DFT results

crystal	functional	remark	result
an adatom of As on free-standing monolayer 2H-MoS2	r2SCAN+rVV10	the same atoms are lower as another defect; not checked against measurements	E^f[X^0] with μ_As fixed at bulk elemental As 2.58 eV
an adatom of Ca on free-standing monolayer 2H-WSe2	r2SCAN+rVV10	not checked against measurements	neutral defect formation energy referenced to fcc Ca 1.16 eV